DFT results

Q: What does WC give for ordered BiSbSe1.5S1.5 [#8] (remark: doubtful: the gap is so narrow that the bands may be crossed or inverted)?
A: The calculated direct gap Eg,dir is 0.144 eV.

Task: estimate the WC result for the TiNbRu4Al2(10-10) surface [#166] (3.7-Å-thick slab).
Answer: near-Fermi-level density of states (DOS, window half-width ≈ 0.2 eV) 0.973 states/eV per atom